Simulation summary

With PBE0-D3(BJ), we obtain for the gas-phase reaction HfCl3(OiPr) → HfCl2(OiPr) + Cl (remark: not checked against measurements) a bond dissociation enthalpy at 298 K of 506.6 kJ/mol and a reaction entropy at 298 K and 1 bar of 134 J/(mol K).

Calculations on a shorted capacitor of polar (Pca21) Hf0.5Zr0.5O2 (001) between Zr-ended ZrB2(0001) electrodes (8 cation planes thick, ordered alloy, AlB2-type ZrB2 strained to fit the film, abrupt single-domain model, polarization counted from cubic fluorite) with spin-polarized r²SCAN+rVV10 on geometries relaxed without spin (remark: the same calculation in HSE06 missed its lab check; the film became distorted at an interface) yield an electron barrier (interface that the polarization points away from) of 0.90 eV, an electron barrier (interface that the polarization points toward) of 0.48 eV, a hole barrier (interface that the polarization points away from) of 3.70 eV and a hole barrier (interface that the polarization points toward) of 4.11 eV.